First-principles data

* NiAs2, film, in (111) orientation,, about 10 Å thick, with P for the outermost As: DFT (PBEsol) (remark: doubtful) work function φ 5.08 eV
* AgSnTeSe in R3m, (11-20) surface, 6.3 Å film: DFT (PBE) work function φ 4.62 eV